Computed values

Task: estimate the r2SCAN meta-GGA result for the (110) surface of Mn22SnB6 (space group Fm-3m).
Answer: surface energy 1.99 J/m2

Task: estimate the r2SCAN meta-GGA result for Ag2 As1 Cu1 S4(110) (space group #121).
Answer: surface energy 0.31 J/m2

Q: What does r2SCAN meta-GGA give for C1 Fe6 Ta2(103) (space group #139)?
A: The surface energy is 2.68 J/m2.

Q: What does r2SCAN meta-GGA give for B3 H1 O5(100) (space group #4)?
A: The surface energy is 0.35 J/m2.

Task: estimate the r2SCAN meta-GGA result for dimolybdenum trioxide(011̄2) (space group #167).
Answer: surface energy 1.86 J/m2

Task: estimate the r2SCAN meta-GGA result for the (001) surface of CeAgSe2 (space group I41md) (remark: perhaps lowered by a distortion).
Answer: surface energy 0.39 J/m2

Q: What does r2SCAN meta-GGA give for As6 Ge5 Te1 Zn4(331) (space group #216)?
A: The surface energy is 0.73 J/m2.

Q: What does r2SCAN meta-GGA give for the (001) surface of Rb3LaF6 (space group P21/c)?
A: The surface energy is 0.28 J/m2.

Task: estimate the r2SCAN meta-GGA result for indium orthovanadate(112) (space group #30) (remark: may be polar).
Answer: surface energy 1.11 J/m2

Task: estimate the r2SCAN meta-GGA result for lithium gallium disulfide(110) (space group #122).
Answer: surface energy 0.41 J/m2

Task: estimate the r2SCAN meta-GGA result for Fe5 Nb4 Sb4(111) (space group #215).
Answer: surface energy 1.67 J/m2

Task: estimate the r2SCAN meta-GGA result for Mn1 Ti2 V1(210) (space group #225).
Answer: surface energy 2.05 J/m2

Task: estimate the r2SCAN meta-GGA result for the (10-12) surface of VRu3Si2 (space group P-3m1).
Answer: surface energy 1.95 J/m2

Task: estimate the r2SCAN meta-GGA result for As4 Ga7 Ge1 Ni12(111) (space group #6) (spin-paired calculation).
Answer: surface energy 1.50 J/m2

Q: What does r2SCAN meta-GGA give for Ga1 Li1 P4 Sn2(101) (space group #82) (remark: may be polar)?
A: The surface energy is 0.77 J/m2.

Q: What does r2SCAN meta-GGA give for germanium(112̄) (space group #4)?
A: The surface energy is 0.87 J/m2.
In the lab, Ge (Fd-3m) shows a surface energy of 1.06 J/m² ({111} implied).